DFT results

Crystal	Symmetry	Case	Method	Theoretical width of the largest electronic gap close to EF [eV]	Theoretical occupied-unoccupied gap [eV]
ZnMg3O4	P4/mmm	+1.6% biaxial strain in the (001) plane	PBE0@PBE	4.542	4.542